Calculated properties

Cl occupying the oxygen site in a-InGaZnO₄ cooled from the melt at 3 K/ps was studied in HISS (remark: a learned potential made the glass; not checked against measurements; some of the neutral vacancies are shallow in r2SCAN, and may ionise in a larger cell), where its standard deviation over sites of the Fermi level, counted upwards from the conduction band minimum, at which the ion takes two electrons and parts into a neutral O vacancy and a distant ion (charge +1) equals 0.18 eV.
An ordered monolayer of the phosphonic acid C7H9O3P (R-PO(OH)2 → RPO3H* + H*, R = benzyl, H* on a surface anion) on pristine anatase TiO₂(101) (2.58 × 10¹⁴ molecules/cm², 1 per cell) was studied in rev-vdW-DF2 (remark: this kind of calculation missed its lab check; such changes were mostly too negative; protons moved, so the layer isn't quite the equation's product), where its surface-dipole contribution to the work function change on coating (vacuum-level step, no band bending) equals -0.44 eV.
Within RPBE//rev-vdW-DF2, AlH(CH₃)₂* → AlH(CH₃)* + CH₃* on the (110) face of CoAl, Al/Co-terminated, with 6.6 CH₃ nm⁻² preadsorbed (periodic surface cell of 0.91 square nanometres) (remark: the saddle has no imaginary mode on a rigid slab; the layer rearranges into a higher form than its reference, and a lower one may exist) is found to have a transition-state level on the energy profile, with the gas-phase reactant as zero of 0.79 eV.
Within hybrid DFT (HSE06), H interstitial defect in amorphous SnO₂ (averaged over samples, Fermi level at E_C, chemical potential from ½H₂) (remark: a learned potential made the glass; not checked against measurements) is found to have a ΔE_f of the most stable configuration among the sites, q = +1 of -1.87 eV and a lowest formation energy over sites at charge -1, considering only hydride configurations at -1 of 0.71 eV.
A Ti-for-Zr substitution paired with a Mg-for-Zr substitution in monoclinic zirconium dioxide (charge -1, spin 1/2, about C1 symmetry, nucleus: O with 3 Zr at 2.03 to 2.18 Å, 2.93 Å from the atom with the most spin) was studied in r2SCAN on HSE06 geometries (remark: this charge is never the stable one), where its ¹⁷O quadrupole coupling constant equals -0.92 MHz and its Voronoi spin population of the atom equals 0.029 electrons.
Within hybrid DFT (HSE06), Ta on Hf's site next to interstitial H in monoclinic HfO2 (space group P21/c) (charge +1, spin 1/2, about C1 symmetry, nucleus: Ta with 7 O at 2.06 to 2.19 Å and 1 H at 2.35 Å, part of the defect and with the most spin) (remark: transition-metal guests' couplings missed their lab check; this charge is never the stable one; the orbital term is left out, and may be large; the isotropic part lacks core polarization; in a test radical the isotropic part was over 25% off the all-electron value) is found to have an anisotropic hf constant b(¹⁸¹Ta) (defined by A∥ = a + 2b) of -69.4 MHz.
A Fe-for-Ga substitution paired with an As-for-N substitution in wurtzite gallium nitride (charge +1, spin 2, about C3v symmetry, nucleus: Fe with 3 N at 1.91 Å and 1 As at 2.30 Å, part of the defect and with the most spin) was studied in hybrid DFT (HSE06) (remark: transition-metal guests' couplings missed their lab check; may be spin-contaminated; the orbital term is left out, and may be large), where its isotropic ⁵⁷Fe hyperfine coupling constant A_iso equals -10.7 MHz and its anisotropic ⁵⁷Fe hyperfine coupling constant b (A∥ = a + 2b) equals -2.90 MHz.
Within scalar-relativistic r2SCAN, a pair of neutral Re and Os atoms in vacuum (pair energy minus the sum of the isolated-atom energies, lowest state found) (remark: not checked against measurements; lacks spin-orbit coupling, which matters here) is found to have an interaction energy at a separation of 1.1 Å of 169.9 eV, an interaction energy at a separation of 1.2 Å of 101.3 eV, an interaction energy at a separation of 1.3 Å of 58.82 eV, an interaction energy at a separation of 1.4 Å of 32.73 eV, an interaction energy at a separation of 1.5 Å of 16.80 eV and an interaction energy at a separation of 1.6 Å of 7.211 eV.
the aqueous oxidation of the Ge-H bond of Ge(GeH3)(SiH3)2-H (a cluster model of SiGe) by HO2⁻ (3 further explicit waters, etchant at 1 mol/L, one-step oxidation) was studied in LC-ωPBE-D3(BJ)/SMD//B3LYP-D4 (remark: this method missed its lab check), where its relative Gibbs energy of the pre-reactive complex (25 °C, separated reactants as zero) equals 16.1 kJ mol⁻¹, its Gibbs energy of activation Δ‡G at 25 °C referenced to the separated reactants (Ge–O and H–O bond making, Ge–H and O–O bond breaking) equals 152.3 kJ mol⁻¹ and its relative free energy of the product complex (PC) at 25 °C, with the sum of the isolated reactants set to zero equals -329.7 kJ mol⁻¹.
gaseous VH(NHMe)3 (name: hydridotris(methylamido)vanadium) was studied in G0W0@ωB97X-D3(BJ)//ωB97X-D3(BJ) (remark: not checked against measurements), where its E_B of occupied level 13 (numbered from the HOMO, degenerate levels grouped) equals 14.9 eV, its E_B of occupied level 14 (numbered from the HOMO, degenerate levels grouped) equals 15.8 eV, its E_B of occupied level 15 (numbered from the HOMO, degenerate levels grouped) equals 16.1 eV, its E_B of occupied level 16 (numbered from the HOMO, degenerate levels grouped) equals 21.3 eV and its E_B of occupied level 17 (numbered from the HOMO, degenerate levels grouped) equals 26.5 eV.
Within HSE06 ΔSCF, an O atom (bonded to 1 Zn at 1.93 Å, 2 Ga at 1.99 to 2.10 Å and 1 In at 2.14 Å; 2.4 Å from the defect's centre; 3.9 Å into the amorphous InGaZnO4 from the interface) at an O vacancy (charge 0; 3.9 Å into the amorphous InGaZnO4 from the interface) in a stack of amorphous Al2O3 on amorphous InGaZnO4 (remark: atoms' shifts narrowly missed their lab check; one small model of the interface; includes a wider rearrangement of the stack) is found to have an O 1s binding energy shift relative to the average inside the defect-free amorphous InGaZnO₄ of -0.25 eV.
Within ωB97M-V/SMD//B3LYP-D4 with 12 explicit outer waters, [CuF₄(H₂O)₂]- (solvent: water) (oct., spin mult. 3) is found to have a sum of IAO charges on the outer-shell water molecules of -0.09 e.
The recoil ejection of TiH from the surface of (100) surface of TiN, initially bare, with 5.6 hydrogen atoms added per square nanometer (TiH given 8.847 eV along the outward surface normal as one unit, bound to the surface by 4 Ti-N and 1 Ti-H bonds, Ti 2.19 Å beneath the top atom, 0.71 nm² cell, T = 0 K, one MD run) was studied in r2SCAN molecular dynamics, where its max atomic displacement (slab atoms, at the time of TiH escape) equals 0.38 Å.
Within PBEsol on HSE06 geometries, a Re-for-Si substitution in quartz (silica) (space group P3₂21, no. 154) (charge +1, spin 1, about C2 symmetry, nucleus: Re with 4 O at 1.82 to 1.83 Å, part of the defect and with the most spin) (remark: transition-metal guests' couplings missed their lab check; the orbital term is left out, and may be large) is found to have an anisotropic ¹⁸⁷Re hyperfine constant b (A∥ = a + 2b) of -31.8 MHz.
Interstitial Pt in alpha-Al2O3 (space group R-3c) (charge -1, spin 1/2, about C1 symmetry, nucleus: Al with 4 O at 1.77 to 2.00 Å, 2.29 Å from the atom with the most spin) was studied in PBEsol on HSE06 geometries (remark: this charge is never the stable one), where its ²⁷Al C_Q equals -11.4 MHz and its Voronoi spin population of the atom equals 0.040 electrons.
Within r2SCAN with half a core hole, an O atom (neighbours Zn at 2.05 Å (which has 4 O), In at 2.21 Å (5 O), In at 2.22 Å (5 O), In at 2.27 Å (5 O); 1.64 Å from the defect) at an O vacancy (charge +2; the missing O was bonded to 2 In and 1 Zn; nearest metals Zn at 1.9 Å, In at 2.2 Å, In at 2.3 Å, In at 3.2 Å and In at 3.5 Å) in amorphous In-Ga-Zn oxide (In:Ga:Zn = 10:1:1) (1 eV broadening, energy scale calibrated to ZnO's measured peak) (remark: such values missed their lab check; a learned potential made the glass) is found to have a rising-edge energy at 0.25 Mb in the O K-edge absorption spectrum of 531.09 eV, an E_centroid (O K-edge XAS, 528–548 eV) of 538.25 eV, a X-ray absorption peak energy E_p (O K edge, 1st of 2 peaks) of 533.0 eV and a position of the 2nd of 2 oxygen K-edge absorption peaks of 538.3 eV.
Within ωB97X-D3(BJ), the gas-phase reaction Hf(CH3O)(MeCp)2(CH3) + cyclo[OSiH2OSiH2OSiH2] → Hf(OSiH2OSiH2OSiH2(cyclo[C(CH3)CHCHCHCH]))(CH3O)(MeCp)(CH3) (second reactant: a molecular model of a siloxane ring of three Si; surface modeled: silica) is found to have a ΔS‡ (298 K, 1 bar, singlet path, vs. separated reactants) of -207.1 J/(mol K) and a zero-point energy correction to the activation enthalpy from separated reactants (singlet pathway) of 3.1 kJ mol⁻¹.
Within ωB97M-V//ωB97X-D3(BJ), the gas-phase abstraction TiCpCl3 + GeH3 → TiCpCl2 + GeH3Cl is found to have a transmission coefficient κ (Eckart tunneling, highest TS, 100 °C) of 1.1, a transmission coefficient κ (Eckart tunneling, highest TS, 200 °C) of 1, a transmission coefficient κ (Eckart tunneling, highest TS, 300 °C) of 1 and a transmission coefficient κ (Eckart tunneling, highest TS, 400 °C) of 1.
gaseous MgBr2 (name: magnesium dibromide) was studied in binary-encounter-Bethe (BEB) theory on G0W0 levels//ωB97X-D3(BJ) (remark: not checked against measurements), where its electron energy at which the ionization cross section peaks equals 56 eV.
S_O near the a-HfO₂/monolayer WS₂ interface (a-HfO₂ side, 3.0 Å from interface 1, site with 3 Hf nearest neighbors) was studied in HSE06+D3(BJ) (remark: one site in one model; a metastable level; includes a wider rearrangement of the stack; not converged with the cell's size; this method missed its lab check), where its (+3/+2) charge transition level above the a-HfO₂ VBM equals 1.40 eV and its (+3/+2) charge transition level below the CBM of amorphous HfO₂ equals 4.16 eV.
Within hybrid DFT (HSE06), a Re-for-Si substitution in 4H-silicon carbide (ground-state structure at each charge state q) (remark: not checked against measurements) is found to have a (0/−1) defect level above the top of the valence band of 2.58 eV, a pressure derivative of the (0/-1) level position above the valence-band maximum of 4 meV/GPa and a shift per unit pressure of the (0/-1) trap depth measured from the conduction band edge, E_C − E_T of -2 meV/GPa.
an O vacancy with added N near the interface of amorphous Al2O3 on amorphous InGa3Zn2O8 (0.7 Å into the amorphous Al2O3 from interface 1) was studied in hybrid DFT (HSE06) (remark: one site in one model; shallow levels aren't counted; the passivant doesn't stay bonded at the defect; includes a wider rearrangement of the stack; a more oxidized form may be more stable; a charge that is stable in HSE06 wasn't tried in r2SCAN), where its equilibrium trap charge state with E_F at E_v of a-InGa₃Zn₂O₈ equals 5 e.
An ordered monolayer of the thiol C8H18S (R-SH → RS* + H*, R = octyl, H* on a surface anion) on bare hexagonal La2O3(0001) (2.99 molecules per nm², 2 per cell) was studied in rev-vdW-DF2 (remark: this kind of calculation missed its lab check; such tilts were far too large; includes a rearrangement of the surface), where its average angle between the molecular tails and the surface normal equals 59 °.
Within hybrid DFT (HSE06), the Si_2O≡Si• dangling bond with added NH₂, near the Al₂O₃/Si(001) interface (interface 2 (lower Si(001) face in contact with Al₂O₃), 0.6 Å into the Si) (remark: one site in one model; the site was built around H, so may be tight; a lower structure may be missing; the passivant also bonds to other atoms; not checked against measurements) is found to have a free-radical NH₂ binding energy (positive for binding), total charge 0 unchanged of 4.35 eV, a NH₂ binding energy (positive = bound), free-radical reference, Fermi level at the top of the Si valence band of 4.05 eV, a binding energy (positive if bound) relative to a free NH₂ radical, Fermi level at mid-gap of Si of 4.30 eV and a NH₂ binding energy vs. the free radical, positive when bound, E_F at the Si CBM of 3.73 eV.
a regular Ge-Ge bond near the nitrogen-incorporated GeO₂/Ge(001) interface (1.1 Å into the Ge from interface 2, at a site bonded to 3 Ge + 1 N) was studied in DFT (r2SCAN) (remark: one site in one model; its rebonding leaves an atom further out short of a bond; the same calculation in HSE06 missed its lab check), where its spacing of the (q/q−1) and (q+1/q) charge transition levels, U_eff = ε(q/q−1) − ε(q+1/q), at q = +1 equals -1.24 eV.
A Zn atom (bonded to 4 O; 3.56 Å from the defect) at interstitial H (charge -1; as H on metal; nearest metals In at 1.8 Å, In at 1.9 Å, Zn at 2.9 Å, Zn at 3.0 Å and Zn at 3.2 Å) in a-InZnO (In:Zn = 1:1) was studied in DFT (r2SCAN) (remark: such values missed their lab check; a learned potential made the glass; usually not the lowest form at this charge), where its electric quadrupole interaction constant C_Q(⁶⁷Zn) equals 23.4 MHz and its η_Q equals 0.55.
Within hybrid DFT (HSE06), N on O's site next to N on O's site in cubic Y2O3 (space group Ia-3) (in its lowest form at each charge) (remark: not checked against measurements) is found to have a (+3/+2) defect level above the top of the valence band of 1.61 eV, a pressure derivative of the (+3/+2) level position above the valence-band maximum of -37 meV/GPa and a shift per unit pressure of the (+3/+2) trap depth measured from the conduction band edge, E_C − E_T of 66 meV/GPa.
Within DLPNO-CCSD(T)/CBS//B3LYP-D4 plus ωB97M-V/SMD solvation, the aqueous cleavage of the Si-O bond of Si(OH)F2-OSiH3 (a cluster model of SiO2) by F⁻ (4 further explicit waters, etchant at 1 mol/L, associative path) (remark: this method missed its lab check) is found to have a relative Gibbs energy of the pre-reactive complex (25 °C, separated reactants as zero) of 14.6 kJ mol⁻¹, a Gibbs free energy of the first intermediate (adduct) relative to the separated reactants at 25 °C of -13.8 kJ mol⁻¹, a ΔG(separated reactants → transition state 2) for forming the Si–O bond at 25 °C of 14.8 kJ mol⁻¹, a G_rel of intermediate 2 (adduct, 25 °C, reference: reactants at infinite separation) of 18.9 kJ mol⁻¹, a relative free energy of TS3 (2 H transfers, 25 °C, isolated reactants = 0) of 62.3 kJ mol⁻¹ and a Gibbs free energy of the third intermediate (adduct) relative to the separated reactants at 25 °C of 60.8 kJ mol⁻¹.
The etch step (*Si)(*SiF)2SiF + Cl(g) → (*Si)(*SiF)SiClF + *SiF• (Cl• breaking the Si-Si chain bond) on Si(110) surface with each topmost Si atom bonded to one F atom (lateral cell size: 1.25 nm²) was studied in rev-vdW-DF2//r2SCAN+rVV10 (remark: r2SCAN+rVV10 missed its lab check on barriers; a barrierless path may exist; a lower path may exist; any barrier to the etchant's arrival is left out; other bonds change too; semilocal DFT tends to lower or remove radicals' barriers; the saddle covers only a later part of the step; the saddle may be that of another motion), where its activation energy E_a referenced to the path's starting point equals 1.21 eV.
the aqueous cleavage of the Si-Si bond of SiH2F-SiH3 (a cluster model of silicon) by F⁻ with NH4⁺ (3 further explicit waters, etchant at 1 mol/L, its parts already together, associative path) was studied in DLPNO-CCSD(T)/CBS//B3LYP-D4 plus ωB97M-V/SMD solvation (remark: this method missed its lab check), where its effective activation Gibbs energy at 25 °C (maximum rise above the lowest preceding minimum, reactants included) equals 71.4 kJ mol⁻¹ and its log10(k_Eyring/s⁻¹) per bond at 25 °C with 1 mol/L pre-associated etchant equals 0.3.
Within PBEsol + Kubo-Greenwood, randomly distributed substitutional Ni on Cu sites in Cu (copper) (space group Fm3̄m, no. 225) (defect-to-lattice-site ratio 25.0:100, frozen ions, orientationally averaged) is found to have a residual resistivity ρ_0 of 14.6 micro-ohm cm and a ρ_res/c (c = defect concentration) of 0.58 μΩ cm per % of sites.
Within LDA on rescaled PBEsol geometries, the step along [001] on the (110) surface of Ir (space group Fm-3m) (unreconstructed, one layer high) (remark: the same calculation in r2SCAN+rVV10 missed its lab check; not converged with the slab's thickness or the k-mesh) is found to have an isolated-step energy per unit length (extrapolated from terrace widths of 4.1 to 14.9 Å) of 79.4 meV/Å.